DFT results

| Crystal | Space group | Method | Electronic density of states near the Fermi level (within about 0.4 eV) [states/eV per atom] |
|---|---|---|---|
| Ca3CoIn3Sn2 | P-62m | LDA | 0.534 |